First-principles data

NH3-promoted Si–N hydrolysis of the silicon nitride model cluster Si(NHSiH3)(NH2)2-NH2 in water, 3 additional explicit water molecules, 1 M etchant, associative mechanism | ωB97M-V/SMD//B3LYP-D4 (remark: this method missed its lab check) | reactant complex (RC) electronic energy relative to infinitely separated reactants: -40.7 kJ mol⁻¹ | electronic energy ΔE of transition state 1 (hydrogen transfer and Si–O bond formation) referenced to the free reactants: -5.0 kJ mol⁻¹ | electronic energy of formation of the first intermediate (adduct) from the isolated reactants: -16.7 kJ mol⁻¹ | TS2 electronic energy (H transfer, vs. free reactants): -5.0 kJ mol⁻¹ | E_el(INT2, adduct) − E_el(separated reactants): -72.3 kJ mol⁻¹ | electronic energy change from the isolated reactants to intermediate 3 (adduct): -77.9 kJ mol⁻¹
aqueous cleavage of the Si-Ge bond of SiH-Ge at a corner of a ten-atom cage cut from silicon and capped with H, as on a (111) face, with Si elsewhere (a cluster model of SiGe) by water, model with 3 extra explicit waters, reacting associatively in pure water | ωB97M-V/SMD//B3LYP-D4 (remark: this method missed its lab check) | reactant complex (RC) electronic energy relative to infinitely separated reactants: -23.7 kJ mol⁻¹ | electronic energy change from the isolated reactants to the first TS (silicon–oxygen bond formation and 2 hydrogen transfers): 59.0 kJ mol⁻¹ | electronic energy of formation of the first intermediate (adduct) from the isolated reactants: 50.2 kJ mol⁻¹ | electronic energy of IM2 (bond cleaved, new group attached to the centre) with respect to the isolated reactants: 65.8 kJ mol⁻¹ | E_rel of TS3 (2 H transfers, electronic energy, zero at isolated reactants): 88.0 kJ mol⁻¹ | E_elec(PC) rel. to isolated reactants: -47.3 kJ mol⁻¹
aqueous cleavage of the Si-O bond of Si(OSi(OH)3)F2-OSi(OH)3 (a cluster model of SiO2) by HF2⁻, 3 additional explicit water molecules, 1 M etchant, associative mechanism | ωB97M-V/SMD//B3LYP-D4 (remark: this method missed its lab check) | reactant complex (RC) electronic energy relative to infinitely separated reactants: -81.8 kJ mol⁻¹ | electronic energy of the first transition state (Si-F bond formation) relative to the separated reactants: -62.0 kJ mol⁻¹ | electronic energy of formation of the first intermediate (adduct) from the isolated reactants: -76.6 kJ mol⁻¹ | electronic energy of the second transition state relative to the separated reactants, Si-F forms and H transfer: -70.2 kJ mol⁻¹ | E_el(INT2, adduct) − E_el(separated reactants): -98.7 kJ mol⁻¹ | electronic energy of the third transition state (hydrogen transfer) with respect to the separated reactants: -96.3 kJ mol⁻¹
aqueous-phase scission of the titanium–oxygen bond in Ti(OH)3-OTi(OH)3 (a molecular model for TiO2) by the OH⁻ ion, 1 M etchant, +2 explicit H2O, hydrolytic cleavage | ωB97M-V/SMD//B3LYP-D4 (remark: this method missed its lab check; includes the metal's uptake of water; the metal may hold too few waters; forms with a further bridge, which can be much lower, were left out) | reactant complex (RC) electronic energy relative to infinitely separated reactants: -140.9 kJ mol⁻¹ | electronic energy change from isolated reactants to the transition state for titanium–oxygen bond cleavage: -96.3 kJ mol⁻¹ | E_elec(PC) rel. to isolated reactants: -107.6 kJ mol⁻¹
In–As bond oxidation in In(OH)2(H2O)-AsH2 (InAs cluster model) by aqueous H2O2, 1 additional explicit water molecule(s), etchant 1 mol/L, stepwise oxidation | ωB97M-V/SMD//B3LYP-D4 (remark: this method missed its lab check; includes the metal's uptake of water; the metal may hold too few waters) | reactant complex (RC) electronic energy relative to infinitely separated reactants: -66.3 kJ mol⁻¹ | electronic energy of the first intermediate relative to the separated reactants (with the bond whole and no new group other than water on the metal after the oxidant has split): -312.7 kJ/mol | E_elec of the In–O bond-forming transition state TS2 relative to the sum of the isolated reactant energies: -296.7 kJ mol⁻¹ | electronic energy of the second intermediate relative to the separated reactants (with the bond whole and a new group other than water on the metal after the oxidant has split): -307.3 kJ/mol | electronic energy change from the separated reactants to transition state 3 (In-As bond dissociation): -298.1 kJ mol⁻¹ | E_elec(PC) rel. to isolated reactants: -324.1 kJ mol⁻¹
the aqueous oxidation of the Ge-Ge bond of GeH2(OH)-GeH3 (a cluster model of germanium) by H2SO5, 3 further explicit waters, etchant at 1 mol/L, its parts already together, multistep oxidation | ωB97M-V/SMD//B3LYP-D4 (remark: this method missed its lab check) | reactant complex (RC) electronic energy relative to infinitely separated reactants: -49.2 kJ mol⁻¹ | electronic energy of the first transition state (Ge-O bond formation) relative to the separated reactants: -17.1 kJ mol⁻¹ | electronic energy of formation of the first intermediate (adduct) from the isolated reactants: -32.8 kJ mol⁻¹ | TS2 electronic energy (H transfer, vs. free reactants): -21.5 kJ mol⁻¹ | E_el(INT2, adduct) − E_el(separated reactants): -33.2 kJ mol⁻¹ | E_elec(PC) rel. to isolated reactants: -441.5 kJ mol⁻¹
silicon nitride wet-etch step in which aqueous HF with HCl breaks the Si-N bond of the model cluster Si(NH2)(OH)2-NHSiH3, explicit solvation by 3 extra waters, 1 molar etchant in preassociated form, associative channel | ωB97M-V/SMD//B3LYP-D4 (remark: this method missed its lab check) | reactant complex (RC) electronic energy relative to infinitely separated reactants: -103.9 kJ mol⁻¹ | electronic energy ΔE of transition state 1 (hydrogen transfer and Si–F bond formation) referenced to the free reactants: -90.4 kJ mol⁻¹ | electronic energy of formation of the first intermediate (adduct) from the isolated reactants: -140.5 kJ mol⁻¹ | TS2 electronic energy (H transfer, vs. free reactants): -133.1 kJ mol⁻¹ | E_el(INT2, adduct) − E_el(separated reactants): -173.4 kJ mol⁻¹ | E_elec(PC) rel. to isolated reactants: -200.3 kJ mol⁻¹
aqueous cleavage of the Si-O bond of Si(OH)2-O in the ring Si(OH)2O(SiH2O)3 (a cluster model of SiO2) by OH⁻ with N(CH3)4⁺, explicit solvation by 3 extra waters, 1 molar etchant in preassociated form, associative channel | ωB97M-V/SMD//B3LYP-D4 (remark: this method missed its lab check) | reactant complex (RC) electronic energy relative to infinitely separated reactants: -103.7 kJ mol⁻¹ | electronic energy ΔE of transition state 1 (hydrogen transfer and Si–O bond formation) referenced to the free reactants: -46.1 kJ mol⁻¹ | ΔE_el(separated reactants → intermediate adduct): -91.7 kJ mol⁻¹ | electronic energy change from the isolated reactants to transition state 2 (Si-O bond dissociation): -65.1 kJ mol⁻¹ | E_elec(PC) rel. to isolated reactants: -97.6 kJ mol⁻¹
In-N bond cleavage of In(NH2)2(NH3)-NHIn(NH2)2(NH3) by aqueous H2O2 on a path conserving the O-O bond of H2O2, with In(NH2)2(NH3)-NHIn(NH2)2(NH3) a cluster model of InN, 3 additional explicit H₂O, etchant at 1 mol L⁻¹, path starting with binding of the new group at the metal center | ωB97M-V/SMD//B3LYP-D4 (remark: this method missed its lab check; includes the metal's uptake of water; the metal may hold too few waters; forms with a further bridge, which can be much lower, were left out) | reactant complex (RC) electronic energy relative to infinitely separated reactants: -282.9 kJ mol⁻¹ | electronic energy of the first transition state (In-O bond formation) relative to the separated reactants: -269.9 kJ mol⁻¹ | electronic energy of the pre-cleavage intermediate bearing a new non-water ligand on the metal, referenced to the free reactants: -296.1 kJ mol⁻¹ | electronic energy change from the isolated reactants to transition state 2 (In-N bond dissociation): -245.4 kJ mol⁻¹ | E_elec(PC) rel. to isolated reactants: -270.4 kJ mol⁻¹
aqueous cleavage of the Si-O bond of the silicon oxynitride cluster model Si(NH2)3-OSiH3 by HF with HCl, explicit solvation by 3 extra waters, 1 molar etchant in preassociated form, associative channel | ωB97M-V/SMD//B3LYP-D4 (remark: this method missed its lab check) | reactant complex (RC) electronic energy relative to infinitely separated reactants: -102.5 kJ mol⁻¹ | electronic energy of the first transition state (Si-F bond formation) relative to the separated reactants: -86.9 kJ mol⁻¹ | electronic energy of formation of the first intermediate (adduct) from the isolated reactants: -195.8 kJ mol⁻¹ | E_elec of the Si–O bond-forming transition state TS2 relative to the sum of the isolated reactant energies: -167.8 kJ mol⁻¹ | E_el(INT2, adduct) − E_el(separated reactants): -185.5 kJ mol⁻¹ | electronic energy of the third transition state (hydrogen transfer) with respect to the separated reactants: -173.6 kJ mol⁻¹
two-HF pathway for Si–N cleavage of the silicon nitride model cluster Si(NH2)(OH)2-NH2 in water, explicit solvation by 3 extra waters, 1 molar etchant in preassociated form, associative channel | ωB97M-V/SMD//B3LYP-D4 (remark: this method missed its lab check) | reactant complex (RC) electronic energy relative to infinitely separated reactants: -77.7 kJ mol⁻¹ | electronic energy of the first transition state (Si-F bond formation) relative to the separated reactants: -58.6 kJ mol⁻¹ | electronic energy of formation of the first intermediate (adduct) from the isolated reactants: -123.8 kJ mol⁻¹ | electronic energy of the second transition state (2 hydrogen transfers) with respect to the isolated reactants: -109.8 kJ mol⁻¹ | E_el(INT2, adduct) − E_el(separated reactants): -170.3 kJ mol⁻¹ | electronic energy of the third transition state (formation of the Si–F bond) with respect to the isolated reactants: -134.1 kJ mol⁻¹
the aqueous cleavage of the Al-N bond of AlF2(H2O)-NHAl(OH)2(H2O) (a cluster model of AlN) by H3PO4, 3 further explicit waters, etchant at 1 mol/L, a path on which the metal first binds the new group | ωB97M-V/SMD//B3LYP-D4 (remark: this method missed its lab check; includes the metal's uptake of water; the metal may hold too few waters; forms with a further bridge, which can be much lower, were left out) | reactant complex (RC) electronic energy relative to infinitely separated reactants: -126.0 kJ mol⁻¹ | electronic energy of the first transition state (Al-O bond formation) relative to the separated reactants: -102.1 kJ mol⁻¹ | electronic energy of the pre-cleavage intermediate bearing a new non-water ligand on the metal, referenced to the free reactants: -138.1 kJ mol⁻¹ | E_elec(PC) rel. to isolated reactants: -189.4 kJ mol⁻¹
GeF3-OSi(OH)3 (cluster model of germanium silicate) undergoing acid hydrolysis of its Ge-O bond by H3O⁺ in water, 3 additional explicit water molecules, 1 M etchant, associative mechanism | ωB97M-V/SMD//B3LYP-D4 (remark: this method missed its lab check) | reactant complex (RC) electronic energy relative to infinitely separated reactants: -41.0 kJ mol⁻¹ | electronic energy ΔE of transition state 1 (hydrogen transfer and Ge–O bond formation) referenced to the free reactants: -33.8 kJ mol⁻¹ | electronic energy of formation of the first intermediate (adduct) from the isolated reactants: -73.1 kJ mol⁻¹ | E_elec of the Ge–O bond-forming transition state TS2 relative to the sum of the isolated reactant energies: -60.3 kJ mol⁻¹ | E_el(INT2, adduct) − E_el(separated reactants): -96.3 kJ mol⁻¹ | electronic energy of the third transition state (hydrogen transfer) with respect to the separated reactants: -79.8 kJ mol⁻¹
aqueous Al(NH2)2(NH3)-NHAl(NH2)2(NH3) + HCl reaction (Al–N cleavage, AlN cluster model), 1 M pre-complexed etchant, +3 explicit H2O, direct reaction, no adduct formed | ωB97M-V/SMD//B3LYP-D4 (remark: this method missed its lab check; includes the metal's uptake of water; the metal may hold too few waters; forms with a further bridge, which can be much lower, were left out) | reactant complex (RC) electronic energy relative to infinitely separated reactants: -417.0 kJ mol⁻¹ | electronic energy of the transition state relative to the separated reactants (Al-Cl forms and Al-N breaks): -303.8 kJ/mol | E_elec(PC) rel. to isolated reactants: -363.1 kJ mol⁻¹
hydrolysis of the In–P bond in the InP cluster model In(OH)2(H2O)-PH2 by H2O in aqueous solution, model with 6 extra explicit waters, bond hydrolysis in pure water | ωB97M-V/SMD//B3LYP-D4 (remark: this method missed its lab check; includes the metal's uptake of water; the metal may hold too few waters) | reactant complex (RC) electronic energy relative to infinitely separated reactants: -89.7 kJ mol⁻¹ | TS1 (H transfer) ΔE_el vs. infinitely separated reactants: 29.9 kJ mol⁻¹ | electronic energy of the intermediate relative to the separated reactants (with the bond whole and no new group other than water on the metal): -44.4 kJ/mol | electronic energy change from the isolated reactants to transition state 2 (In-P bond dissociation): -44.4 kJ mol⁻¹ | E_elec(PC) rel. to isolated reactants: -45.1 kJ mol⁻¹
the aqueous cleavage of the Sn-O bond of Sn(OH)3-OSn(OH)2CH3 (a cluster model of a tin-oxo resist) by OH⁻, 3 further explicit waters, etchant at 1 mol/L, hydrolysis | ωB97M-V/SMD//B3LYP-D4 (remark: this method missed its lab check; includes the metal's uptake of water; the metal may hold too few waters; forms with a further bridge, which can be much lower, were left out) | reactant complex (RC) electronic energy relative to infinitely separated reactants: -189.1 kJ mol⁻¹ | electronic energy change from isolated reactants to the transition state for tin–oxygen bond cleavage: -156.6 kJ mol⁻¹
the aqueous cleavage of the Si-N bond of Si(OSiH3)(NH2)2-NHSiH3 (a cluster model of silicon oxynitride) by F⁻ with NH4⁺, 3 further explicit waters, etchant at 1 mol/L, its parts already together, associative path | ωB97M-V/SMD//B3LYP-D4 (remark: this method missed its lab check) | reactant complex (RC) electronic energy relative to infinitely separated reactants: -45.2 kJ mol⁻¹ | electronic energy of the first transition state (Si-F bond formation) relative to the separated reactants: -29.7 kJ mol⁻¹ | electronic energy of formation of the first intermediate (adduct) from the isolated reactants: -51.6 kJ mol⁻¹ | TS2 electronic energy (H transfer, vs. free reactants): -19.0 kJ mol⁻¹ | E_el(INT2, adduct) − E_el(separated reactants): -52.2 kJ mol⁻¹ | electronic energy change from the separated reactants to transition state 3 (Si-N bond dissociation): -38.1 kJ mol⁻¹
Ga-N bond breaking by F⁻(aq) in GaN modeled as a Ga(NH2)2(NH3)-NHGa(NH2)2(NH3) cluster, 3 additional explicit H₂O, etchant at 1 mol L⁻¹, path starting with binding of the new group at the metal center | ωB97M-V/SMD//B3LYP-D4 (remark: this method missed its lab check; includes the metal's uptake of water; the metal may hold too few waters; forms with a further bridge, which can be much lower, were left out) | reactant complex (RC) electronic energy relative to infinitely separated reactants: -134.6 kJ mol⁻¹ | electronic energy of the first transition state (Ga-F bond formation) relative to the separated reactants: -92.2 kJ mol⁻¹ | electronic energy of the pre-cleavage intermediate bearing a new non-water ligand on the metal, referenced to the free reactants: -105.0 kJ mol⁻¹ | electronic energy change from the isolated reactants to transition state 2 (Ga-N bond dissociation): -80.2 kJ mol⁻¹ | E_elec(PC) rel. to isolated reactants: -98.4 kJ mol⁻¹
HF-induced Si–H bond breaking in the silicon model cluster SiH(SiH3)F–H in water, 3 additional explicit water molecules, 1 M etchant, associative mechanism | ωB97M-V/SMD//B3LYP-D4 (remark: this method missed its lab check) | reactant complex (RC) electronic energy relative to infinitely separated reactants: -24.9 kJ mol⁻¹ | electronic energy ΔE of transition state 1 (hydrogen transfer and Si–F bond formation) referenced to the free reactants: -21.0 kJ mol⁻¹ | ΔE_el(separated reactants → intermediate adduct): -25.1 kJ mol⁻¹ | electronic energy change from the separated reactants to the second transition state, in which the Si–H bond is cleaved and H is transferred: 20.4 kJ mol⁻¹ | E_elec(PC) rel. to isolated reactants: -97.4 kJ mol⁻¹
cleavage of the Ge–H bond in the Ge(GeH3)(SiH3)2–H cluster model of SiGe by OH⁻ in aqueous solution, 3 additional explicit water molecules, 1 M etchant, direct pathway without adduct formation | ωB97M-V/SMD//B3LYP-D4 (remark: this method missed its lab check) | reactant complex (RC) electronic energy relative to infinitely separated reactants: -23.8 kJ mol⁻¹ | electronic energy of the transition state relative to the separated reactants (Ge-O forms, Ge-H breaks and H transfer): 84.8 kJ/mol | E_elec(PC) rel. to isolated reactants: -4.4 kJ mol⁻¹
acid hydrolysis of the Ge-Ge bond of Ge(GeH3)3-GeH3 with H3O⁺ in aqueous solution (germanium cluster model), 3 additional explicit water molecules, 1 M etchant, direct pathway without adduct formation | ωB97M-V/SMD//B3LYP-D4 (remark: this method missed its lab check) | reactant complex (RC) electronic energy relative to infinitely separated reactants: -31.2 kJ mol⁻¹ | electronic energy of the transition state relative to the separated reactants (Ge-O forms, Ge-Ge breaks and 2 H transfers): 142.0 kJ/mol | E_elec(PC) rel. to isolated reactants: -4.3 kJ mol⁻¹
H2O2/NH3 oxidation of the Ge-Ge bond in GeH(OH)2-GeH3, a cluster model of germanium, in water, +3 explicit H2O, [preassociated etchant] = 1 M, stepwise oxidation | ωB97M-V/SMD//B3LYP-D4 (remark: this method missed its lab check) | reactant complex (RC) electronic energy relative to infinitely separated reactants: -46.0 kJ mol⁻¹ | electronic energy ΔE of transition state 1 (hydrogen transfer and Ge–O bond formation) referenced to the free reactants: -15.0 kJ mol⁻¹ | ΔE_el(separated reactants → intermediate adduct): -29.7 kJ mol⁻¹ | ΔE_TS2 vs. isolated reactants, Ge-O formation + Ge-Ge scission + O-O scission + H transfer: 38.0 kJ mol⁻¹ | E_elec(PC) rel. to isolated reactants: -421.1 kJ mol⁻¹
Ge-Ge bond oxidation by ClO⁻ in water (Ge cluster model GeH(GeH3)2-GeH3), +3 explicit H2O, 1 M etchant, 1-step oxidation | ωB97M-V/SMD//B3LYP-D4 (remark: this method missed its lab check) | reactant complex (RC) electronic energy relative to infinitely separated reactants: -29.4 kJ mol⁻¹ | electronic energy of the transition state relative to the separated reactants (2 Ge-O bonds form, Ge-Ge breaks and O-Cl breaks): 56.3 kJ/mol | E_elec(PC) rel. to isolated reactants: -367.8 kJ mol⁻¹
aqueous-phase water attack that cleaves the Si-C bond of a low-k carbon-doped oxide model (the Si(OH)3-CH3 cluster), no further explicit waters, etchant at 1 mol/L, direct path with no adduct | ωB97M-V/SMD//B3LYP-D4 (remark: this method missed its lab check) | reactant complex (RC) electronic energy relative to infinitely separated reactants: -17.7 kJ mol⁻¹ | ΔE_el of the TS relative to the separated reactants, concerted Si-O formation, Si-C breaking and H transfer: 180.1 kJ mol⁻¹ | E_elec(PC) rel. to isolated reactants: -98.6 kJ mol⁻¹
aqueous oxidation of the Si-B bond of SiH2(OH)-BH3⁻ (a cluster model of boron-doped silicon) by H2O2 with HF, one-step oxidation mechanism, with 3 additional explicit waters, etchant as a preformed complex at 1 M | ωB97M-V/SMD//B3LYP-D4 (remark: this method missed its lab check) | reactant complex (RC) electronic energy relative to infinitely separated reactants: -38.1 kJ mol⁻¹ | E_elec(PC) rel. to isolated reactants: -541.0 kJ mol⁻¹
wet-etch scission of the Si-Si bond of the Si-rich SiN_x model cluster SiH2(NH2)-SiH3 by HF, 3 additional explicit water molecules, 1 M etchant, associative mechanism | ωB97M-V/SMD//B3LYP-D4 (remark: this method missed its lab check) | reactant complex (RC) electronic energy relative to infinitely separated reactants: -45.8 kJ mol⁻¹ | electronic energy of the first transition state (Si-F bond formation) relative to the separated reactants: -48.4 kJ mol⁻¹ | electronic energy of formation of the first intermediate (adduct) from the isolated reactants: -103.0 kJ mol⁻¹ | E_el(INT2, adduct) − E_el(separated reactants): -59.9 kJ mol⁻¹ | electronic energy of the third transition state relative to the separated reactants (Si-Si breaks): -20.8 kJ/mol | electronic energy of the third intermediate relative to the separated reactants, with the bond broken and a new group on the center: -31.9 kJ mol⁻¹
reaction of the silicon oxynitride model cluster Si(OSiH3)(NH2)2-NHSiH3 with aqueous H2PO4⁻ to break the Si–N bond, 3 additional explicit water molecules, 1 M etchant, associative mechanism | ωB97M-V/SMD//B3LYP-D4 (remark: this method missed its lab check) | reactant complex (RC) electronic energy relative to infinitely separated reactants: -48.3 kJ mol⁻¹ | electronic energy of the first transition state (Si-O bond formation) relative to the separated reactants: -34.4 kJ mol⁻¹ | electronic energy of formation of the first intermediate (adduct) from the isolated reactants: -99.3 kJ mol⁻¹ | TS2 electronic energy (H transfer, vs. free reactants): -62.6 kJ mol⁻¹ | E_el(INT2, adduct) − E_el(separated reactants): -89.4 kJ mol⁻¹ | electronic energy change from the separated reactants to transition state 3 (Si-N bond dissociation): -60.4 kJ mol⁻¹
aqueous-phase scission of the silicon–oxygen bond in Si(OSiH3)(OH)2-OSiH3 (a molecular model for SiO2) by the HF2⁻ ion, 1 M etchant, no further explicit water, associative path | ωB97M-V/SMD//B3LYP-D4 (remark: this method missed its lab check; with so few waters the separated reactants lie too high, so the etchant seems too reactive) | reactant complex (RC) electronic energy relative to infinitely separated reactants: -49.1 kJ mol⁻¹ | electronic energy of the first transition state (Si-F bond formation) relative to the separated reactants: -27.0 kJ mol⁻¹ | ΔE_el(separated reactants → intermediate adduct): -44.0 kJ mol⁻¹ | E_elec(TS2, Si–O breaking and H transfer) − E_elec(separated reactants): -25.6 kJ mol⁻¹ | E_elec(PC) rel. to isolated reactants: -45.7 kJ mol⁻¹
the aqueous cleavage of the Si-Si bond of Si(OH)3-SiH2SiH3 (a cluster model of silicon) by OH⁻, 3 further explicit waters, etchant at 1 mol/L, associative path | ωB97M-V/SMD//B3LYP-D4 (remark: this method missed its lab check) | reactant complex (RC) electronic energy relative to infinitely separated reactants: -94.1 kJ mol⁻¹ | electronic energy of the first transition state (Si-O bond formation) relative to the separated reactants: -48.4 kJ mol⁻¹ | electronic energy of formation of the first intermediate (adduct) from the isolated reactants: -78.0 kJ mol⁻¹ | electronic energy of the second transition state (Si–Si bond breaking) with respect to the isolated reactants: -66.8 kJ mol⁻¹ | electronic energy of IM2 (bond cleaved, new group attached to the centre) with respect to the isolated reactants: -110.4 kJ mol⁻¹ | electronic energy of the third transition state (hydrogen transfer) with respect to the separated reactants: -85.6 kJ mol⁻¹
aqueous etch step in which HF2⁻ breaks the Si-O bond of the Si(C2H5)(CH3)2-OSiH3 cluster (a model for a silylated oxide or low-k layer), 3 additional explicit water molecules, 1 M etchant, associative mechanism | ωB97M-V/SMD//B3LYP-D4 (remark: this method missed its lab check) | reactant complex (RC) electronic energy relative to infinitely separated reactants: -27.6 kJ mol⁻¹ | electronic energy of the first transition state (Si-F bond formation) relative to the separated reactants: 21.5 kJ mol⁻¹ | ΔE_el(separated reactants → intermediate adduct): 15.6 kJ mol⁻¹ | E_elec(TS2, Si–O breaking and H transfer) − E_elec(separated reactants): 23.7 kJ mol⁻¹ | E_elec(PC) rel. to isolated reactants: -31.6 kJ mol⁻¹
hydrolytic cleavage of the silicon–oxygen bond of the SiO2 model compound Si(OSiH3)3-OH facilitated by aqueous H2SO4, explicit solvation by 3 extra waters, 1 molar etchant in preassociated form, associative channel | ωB97M-V/SMD//B3LYP-D4 (remark: this method missed its lab check) | reactant complex (RC) electronic energy relative to infinitely separated reactants: -42.4 kJ mol⁻¹ | electronic energy ΔE of transition state 1 (hydrogen transfer and Si–O bond formation) referenced to the free reactants: 10.0 kJ mol⁻¹ | ΔE_el(separated reactants → intermediate adduct): -1.6 kJ mol⁻¹ | E_elec(TS2, Si–O breaking and H transfer) − E_elec(separated reactants): 7.5 kJ mol⁻¹ | E_elec(PC) rel. to isolated reactants: -42.2 kJ mol⁻¹
hydrolytic cleavage of the silicon–germanium bond of the SiGe model compound SiH2(OH)-GeH3 facilitated by aqueous NH3, 3 additional explicit water molecules, 1 M etchant, associative mechanism | ωB97M-V/SMD//B3LYP-D4 (remark: this method missed its lab check) | reactant complex (RC) electronic energy relative to infinitely separated reactants: -40.9 kJ mol⁻¹ | electronic energy ΔE of transition state 1 (hydrogen transfer and Si–O bond formation) referenced to the free reactants: -6.7 kJ mol⁻¹ | electronic energy of formation of the first intermediate (adduct) from the isolated reactants: -21.6 kJ mol⁻¹ | electronic energy change from the isolated reactants to transition state 2 (Si-Ge bond dissociation): -22.9 kJ mol⁻¹ | electronic energy of IM2 (bond cleaved, new group attached to the centre) with respect to the isolated reactants: -62.8 kJ mol⁻¹ | electronic energy of the third transition state (hydrogen transfer) with respect to the separated reactants: -32.0 kJ mol⁻¹